HI adsorbed on hydroxylated m-ZrO$_{2}$($\bar{1}$11), 4.5 bridging OH nm⁻² (coverage 0.75 per nm², reacted: split into I (on Zr) and H (on O), 1 I-H bond opened) was studied in HSE06-D3//r2SCAN+rVV10 (remark: not checked against measurements; other products may be lower), where its reactive chemisorption energy, gas-phase reference (negative = exothermic) equals -2.18 eV. the deprotonation of [GaCl(H$_{2}$O)$_{5}$]²⁺ in water to give [GaCl(OH)(H$_{2}$O)$_{4}$]⁺ and H⁺ was studied in r2SCAN-D4/SMD//B3LYP-D4 with no outer waters and a literature proton hydration energy (remark: the same calculation in ωB97M-V/SMD missed its lab check; the method's mean absolute error on like measurements is 4.0 log units), where its −log K$_{a}$ at 25 °C equals -1.0. Within LAK on r2SCAN geometries, an O atom (bonded to 3 In and 1 Zn at 1.98 to 2.23 Å) in amorphous mixed oxide of indium, gallium and zinc in the atomic proportions 3:1:2 (defect-free, melt-quenched sample 1) (remark: such values missed their lab check; a learned potential made the glass) is found to have a C_Q(¹⁷O) of 2.10 MHz. polar orthorhombic (Pca21) ZrO2 with Ga on 12.5% of the cation sites and F on 6.25% of the anion sites (stress-free, one quasi-random Zr28Ga4O60F4 cell, uniform polarization reversal with oxygen crossing the cation planes, through Pbcm) was studied in r2SCAN+rVV10 (remark: not checked against measurements), where its switching barrier E$_{b}$ equals 133.1 meV per formula unit, its energy of the polarization-reversed state with respect to the starting state, for a fixed dopant arrangement equals 15.8 meV per formula unit and its half of the polarisation reversal 2P_s along the c-axis equals 75.8 μC/cm². monoclinic (P21/c) HfO2 with Ba on 6.25% of the cation sites and Mo on 6.25% of the cation sites (stress-free, one quasi-random Hf28Ba2Mo2O64 cell) was studied in DFT (PBEsol) (remark: not checked against measurements), where its ⟨ε$_{∞}$⟩ equals 5.18. dissociative electron ionisation of isolated (SiF$_{3}$)$_{2}$O (products: SiF$_{3}$O, SiF$_{3}$⁺, 2 e⁻) (parent molecule: hexafluorodisiloxane) was studied in PBE0-D3(BJ)//ωB97X-D3(BJ) (remark: not checked against measurements), where its 0 K thermochemical limit for the reaction equals 15.41 eV. Within HSE06 on r2SCAN geometries, an O atom (bonded to 1 In, 1 Ga and 1 Zn; to 2 In, 1 Ga and 1 Zn without the defect; 3.98 Å from the defect) at an O vacancy holding one H (charge -1; as H on metal; the missing O was bonded to 2 In and 1 Zn; nearest metals In at 1.9 Å, In at 2.0 Å, In at 2.6 Å, Ga at 3.2 Å and Ga at 3.3 Å) in amorphous InGaZnO4 (cooled at 270 K/ps) (remark: such values missed their lab check; a learned potential made the glass; metals trap two of the electrons, and in HSE06 such forms are almost never as stable as charge +1; includes a lasting rearrangement of the glass) is found to have a C_Q(¹⁷O) of 2.69 MHz. An O atom (bonded to 2 In and 1 Ga; 3.17 Å from the defect) at an O vacancy holding two H (charge +2; as one H on metal and a hydroxyl; the missing O was bonded to 3 In; nearest metals In at 2.0 Å, In at 2.3 Å, In at 2.6 Å, In at 2.9 Å and In at 3.3 Å) in amorphous In-Ga-Zn oxide (In:Ga:Zn = 5:1:6) was studied in r2SCAN meta-GGA (remark: not checked against measurements; a learned potential made the glass; without the cell's charged background, about 0.2 eV higher per unit of positive charge; with the core hole its sign may differ), where its initial-state O 1s binding energy relative to the average for oxygen in the defect-free film equals -0.11 eV and its initial-state O 1s core-level shift (CLS) from the same atom's binding energy in the pristine structure equals 0.23 eV. Within DFT (PBEsol), cubic gallium arsenide (GaAs) (F$\bar{4}$3m, #216) ((110)[001] shear loading, all other σ$_{ij}$ = 0) (remark: the same calculation in r2SCAN missed its lab check; the crystal gives way abruptly) is found to have an ideal shear strength τ$_{max}$ (first peak of true stress vs. strain) of 12.4 GPa. Within RPBE on rescaled r2SCAN geometries, one hydrogen atom introduced into the amorphous Ta$_{2}$N structure (highest transition state along the easiest infinite diffusion path in a single cell, Ta neighbor distances 1.82/1.83/1.87 Å, no ZPVE) (remark: not checked against measurements; for H in metallic glasses such barriers are mostly above the measured ones; a learned potential made the glass) is found to have a per-atom permeation barrier relative to gaseous H$_{2}$ of 0.39 eV and an activation energy for diffusion Q$_{d}$ of 0.88 eV. Within LAK on r2SCAN geometries, an O atom (bonded to 2 In and 2 Zn; 3.45 Å from the defect) at interstitial H (charge -1; as a hydroxyl; nearest metals Zn at 2.2 Å, In at 2.4 Å, Zn at 2.5 Å, In at 2.6 Å and Zn at 2.6 Å) in amorphous In-Zn oxide (In:Zn = 1:3) (remark: such values missed their lab check; a learned potential made the glass; it may ionize in a larger cell; metals trap two of the electrons, and in HSE06 such forms are almost never as stable as charge +1; includes a lasting rearrangement of the glass; the sign means little, as η is near 1) is found to have a C_Q(¹⁷O) of -2.92 MHz. the gas-phase dissociative electron attachment e⁻ + InMe(OH)2 → In(OH)2⁻ + CH3 was studied in CCSD(T)//ωB97X-D3(BJ) (remark: not checked against measurements), where its 0 K thermochemical limit for the reaction equals 0.22 eV.